Ag2CuAl2 (Immm), (001) surface, 6.8 Å film by AM05 (remark: doubtful) → electronic density of states near the Fermi level (within about 0.2 eV) 0.500 states/eV per atom
Fe-Pt-Ni compound Fe$_2$PtNi$_9$ (Cmmm) by SCAN → electronic density of states near the Fermi level (within about 0.4 eV) 0.813 states/eV per atom, spin polarization around the Fermi energy -61.40 %, highest spin magnetic moment among all atomic sites 3.126 μ_B